Simulation summary

* PrNdF6 (space group Pmc21): HSE06 (remark: 4f levels left out) calculated smallest direct gap 9.99 eV